LaScBiAlO6 (R3) was studied in AM05, where its E_mix (ref. La₂BiAlO₆ and Sc₂BiAlO₆, both R3̄) equals 22.98 meV atom⁻¹.